Task: estimate the rev-vdW-DF2 result for solid Ru(C20H28) (C20H28 has SMILES CC(C)(C)C([c-]1cccc1)C([c-]1cccc1)C(C)(C)C) (molecular crystal, space group P21212, 2 formula units per primitive cell, an ordered model of a disordered crystal).
Answer: mean Ru-C bond length 2.171 Å, shortest intermolecular C-H contact 2.63 Å, shortest intermolecular H-H contact 2.22 Å, shortest intermolecular C-C contact 3.38 Å and shortest intermolecular Ru-C contact 4.30 Å